First-principles data

| Compound | Space group | Method | ⟨d⟩ from the Ga site to its 6 NNs [Å] |
|---|---|---|---|
| GaSbTe₃ | P2₁/m | r2SCAN | 2.917 |
| Ga4Se3Te3 | Cm | HSE06+D3 | 2.785 |
| ordered Ga₀.₅Al₀.₅N | P2/m | PBEsol | 2.089 |
| BiGa3Se6 | Pm | r2SCAN+D3(BJ) | 2.851 |